MACE-MPA-0 (machine-learned potential) gives CoPdNi (I4mm) a cell volume per atom of 13 Å^3/atom. PBE0@PBE predicts that ordered KCl₀.₅Br₀.₅ (R-3m, no. 166) (-1% (0001) biaxial strain) has a calculated minimum direct energy gap of 6.610 eV. HSE06@PBE gives AgNaCl₂ (R-3m, no. 166) a calculated band gap of 4.0 eV. GGA-PBE gives a sheet of HfSnSe₄ a mean NN distance of 2.706 Å, a vertical distance between the top and bottom atoms of 3.185 Å, a unit-cell parameter a of 3.779 Å, a b lattice parameter of 6.735 Å and an average distance from the Se site to its 3 nearest neighbors of 2.725 Å.